According to vdW-DF3-opt2, cubic perovskite BaMoO3 in Pm-3m has a net magnetic moment μ of 0.00 μB per atom. At the r2SCAN level, Ba2CuCoN2 in P21/c, monoclinic shows a V/N of 20.7 Å³/atom. According to r2SCAN+rVV10, Ru3Se5F2 in P21, monoclinic (remark: the magnetic order is undecided) has a max. atomic moment of 1.05 μB, a spontaneous magnetization of 0.00 T and a min(E_non-FM) − E_FM of -3 meV per magnetic atom. According to r2SCAN+DMFT at 600 K with a fixed double counting, paramagnetic, Fe5ZnN2 in Cmmm, orthorhombic (double counting: fixed, bands: r2scan, kelvin: 600) has a paramagnetic DMFT band gap of 0.0 eV, a maximum persistent local moment μ_loc (one Cartesian component, paramagnetic DMFT) of 1.56 μB and a largest equal-time local moment ⟨m_z²⟩^(1/2) from dynamical mean-field theory (DMFT) of 2.24 μB. At the r2SCAN level, BaTi2Se5 in P-3m1, trigonal shows an enthalpy of formation of -1.55 eV per atom. According to r2SCAN+U, Sr2Mn2O5 in Pbam, orthorhombic has a theoretical band gap of 1.97 eV. At the r2SCAN+rVV10 level, Ag2Be2SnS5 in P21 shows a V/N of 19.4 Å³/atom. At the r2SCAN level, anti-NiAs-type rhodium monoboride shows an enthalpy of formation of -0.43 eV per atom. According to r2SCAN+rVV10, ordered ReBr0.5Cl3.5 in P2/c, monoclinic has a density of 4.77 g/cm^3, a formation energy ΔE_cp relative to the most competing phases of -1 meV per atom and an E_coh per atom of 3.50 eV per atom. At the r2SCAN+U level, AgCo5O8 in I-4m2 shows an enthalpy of formation of -1.05 eV per atom. According to r2SCAN, Zr2Mo3O10 in P-1, triclinic has a V/N of 11.5 Å³/atom. At the r2SCAN+D4 level, the (001) face of ScOBr (scandium oxide bromide) in Pmmn, orthorhombic shows an IP of 7.61 eV. At the r2SCAN level, MoC in Amm2 shows an enthalpy of formation of -0.14 eV per atom. As measured, MoC (phase not stated) has a formation enthalpy of -28.5 kJ/mol, or -0.148 eV/atom (298.15 K). According to r2SCAN, Mn3IrC in Pm-3m, cubic has a shear modulus G of 105 GPa and a Young's modulus of elasticity of 259 GPa. At the r2SCAN+U level, CuMgV2O6 in P2/c, monoclinic shows a density of 4.36 g/cm^3 and a formation energy ΔE_cp relative to the most competing phases of 8 meV per atom. At the r2SCAN level, ThN (thorium nitride) in P-6m2, hexagonal shows a shear modulus G of 50 GPa and a Young's modulus of elasticity of 136 GPa. At the r2SCAN level, BaVO3 in P63/mmc shows an incompressibility of 137 GPa. According to r2SCAN, Ti2Co3RhSn2 in Pn-3m, cubic has a V/N of 14.5 Å³/atom. According to r2SCAN, W5N6 in P63/mcm has a V/N of 10.6 Å³/atom. At the r2SCAN+U level, Cu7PtO6 in C2/m shows an incompressibility of 142 GPa. At the r2SCAN level, Pd5C3Bi in P-3, trigonal shows a net magnetic moment μ of 0.00 μB per atom. At the r2SCAN+U level, inverse trirutile Cr2TeO6 shows an enthalpy of formation of -1.91 eV per atom. According to r2SCAN+rVV10, Zr2SiSe6 in P-3m1, trigonal has a net magnetic moment μ of 0.00 μB per atom. At the HSE06 level, BaSrCu2S3 in P212121, orthorhombic shows a theoretical min. direct gap of 2.45 eV and a density of 4.66 g/cm^3.